First-principles data

| formula | symmetry | case | theory | remark | result |
|---|---|---|---|---|---|
| sodalite-type C4A3 | - | Rh atom occupying an Al lattice site, 1/12 substitution | DFT-HSE06 | - | computed HOMO-LUMO gap 2.532 eV; total magnetic moment per cell 2 μ_B; highest spin moment of any atom 1.206 μ_B |
| stannite Cu2CdSiTe4 | I-42m | Sn substituting for Te, 1 in 16 | DFT-HSE06 | - | computed HOMO-LUMO gap 0.000 eV |
| Ra2Sn | Fm-3m, #225 | neutral missing Ra atom, 24-atom supercell | MS-PBEl | - | computed HOMO-LUMO gap 0.000 eV |
| wurtzite-stannite Cu2HgSiS4 | - | Ti atom occupying a Hg lattice site, 1/4 substitution | DD-PBE0 | - | computed HOMO-LUMO gap 0.663 eV; total magnetic moment per cell 2 μ_B; highest spin moment of any atom 1.508 μ_B |
| hafnium pentatelluride | Cmcm, #63 | vanadium atom occupying a Hf lattice site, 1/6 substitution | DFT (LDA) | - | computed HOMO-LUMO gap 0.000 eV |
| In6AsSb5 | C2 | neutral Sb vacancy (site 3 of 5), 36-atom cell | DFT-PBEsol | - | computed HOMO-LUMO gap 0.000 eV |
| VFe2Ga | Fm-3m, #225 | - | DFT (LDA) | doubtful: the k-points may have missed a band edge, or a crossing of bands | computed HOMO-LUMO gap 0.049 eV |
| HfZrSn2S8 | P2/m, #10 | neutral Cu interstitial, 24-atom supercell | MS2 | - | computed HOMO-LUMO gap 0.000 eV |
| copper cobalt germanium sulfide | I-42m, #121 | Cd atom occupying a Cu lattice site, 1/8 substitution | DFT (LDA) | not the ground state | computed HOMO-LUMO gap 0.000 eV |
| NaAg2AlF6 | R-3, #148 | neutral Li interstitial, 30-atom supercell | DFT-HSE06 | - | computed HOMO-LUMO gap 0.000 eV |
| CsLaPbF6 | P3, #143 | neutral native La interstitial, 27-atom supercell | r2SCAN+rVV10 | doubtful | computed HOMO-LUMO gap 0.000 eV |
| ordered In0.25Ga0.75As | I-42m, #121 | Ge atom occupying a Ga lattice site (site 2 of 2), 1/12 substitution | BEEF-vdW | - | computed HOMO-LUMO gap 0.000 eV |
| Al2B2P3Sb | R3m, #160 | neutral P-on-Al antisite defect (3-fold site), 32-atom supercell | DFT-HSE06 | - | computed HOMO-LUMO gap 0.000 eV |
| CaV2O5 | Pmmn, #59 | - | DFT-HSE06 | - | computed HOMO-LUMO gap 3.382 eV; highest spin moment of any atom 0.699 μ_B |
| arsenic dioxide | - | P atom occupying an O lattice site (site 1 of 3) in a sheet, 1/16 substitution | HSEsol | - | computed HOMO-LUMO gap 2.217 eV; total magnetic moment per cell 1 μ_B; highest spin moment of any atom 0.383 μ_B |
| ordered Ge0.3125Si0.6875 | Cm, #8 | neutral missing Si atom (site 8 of 11), 32-atom supercell | DFT-HSE06 | - | computed HOMO-LUMO gap 0.000 eV |
| In3P2As | Pmm2, #25 | neutral In-on-As antisite defect, 24-atom supercell | LAK | doubtful: the moment doesn't fit the electron count, so bands are partly filled on this k-mesh | computed HOMO-LUMO gap 0.000 eV |
| cubic dimagnesium germanide | - | Ga atom occupying a Mg lattice site, 1/32 substitution | DFT-PBEsol | - | computed HOMO-LUMO gap 0.000 eV |
| Zr2TiSn2Se10 | P3m1, #156 | neutral Zr-on-Sn antisite defect (site 1 of 2), 45-atom supercell | vdW-DF-cx | - | computed HOMO-LUMO gap 0.000 eV |
| pyrite-type palladium dinitride | - | Y atom occupying a Pd lattice site, 12.5% Y substitution | DFT-HSE06 | - | computed HOMO-LUMO gap 0.000 eV |
| Hf3S4Se2 | P31m, #157 | neutral missing S atom (site 1 of 2), 27-atom supercell | HSE06+D3(BJ) | - | computed HOMO-LUMO gap 0.000 eV |
| Sn2Si2Ge3 | P1, #1 | - | SCAN+rVV10 | - | computed HOMO-LUMO gap 0.000 eV |
| KAs2 | C2/m, #12 | Ba atom occupying a K lattice site, 1/12 substitution | rev-vdW-DF2 | - | computed HOMO-LUMO gap 0.000 eV |
| InGa3P3As | Amm2, #38 | neutral P-on-In antisite defect, 32-atom supercell | revPBE0 | - | computed HOMO-LUMO gap 1.006 eV |